A C atom (in C5H9N2, which has no bond to the surface; bonded to 3 H and N; one of 2 alike) of reacted 1,3-dimethylimidazol-2-ylidene (turned into C5H9N2 (with H from the slab, with no bond to the surface)) on α-cristobalite SiO2(101) with 4.9 single silanols per nm² (coverage 0.61 per nm²) was studied in HSE06 ΔSCF on r2SCAN+rVV10 geometries (remark: its lab check passed, but had no case like this; other products may be lower), where its C 1s binding energy (referenced to the vacuum level of the adsorbate-free surface, calibrated to one measured line) equals 292.50 eV.

A C atom (bonded to 3 H and C) of intact adsorbed EtOH on bare Ru(0001) surface (coverage = 0.99/nm2) was studied in r2SCAN ΔSCF on r2SCAN+rVV10 geometries, where its C 1s core-level binding energy relative to E_F (calibrated against one experimental peak) equals 284.67 eV.

A C atom (bonded to O and 2 C) of intact adsorbed hexafluoroacetylacetone (enol) on amorphous HfO2 with 6.7 OH groups/nm² (coverage = 0.84/nm2) was studied in r2SCAN ΔSCF on r2SCAN+rVV10 geometries (remark: its lab check passed, but had no case like this; one small patch, and a learned potential made the glass; at best metastable, as a reacted form is lower; a bond of the surface opens), where its C 1s binding energy (referenced to the vacuum level of the adsorbate-free surface, calibrated to one measured line) equals 291.87 eV.

Within PBEsol ΔSCF on r2SCAN+rVV10 geometries, a C atom (in C2H6Al; bonded to 3 H and Al) of reacted AlMe2Cl (split into C2H6Al (on Mo) and Cl (on Mo)) on bare Mo(110) surface (coverage = 0.89/nm2) (remark: its lab check passed, but had no case like this; other products may be lower) is found to have a C 1s core-level binding energy relative to E_F (calibrated against one experimental peak) of 283.36 eV.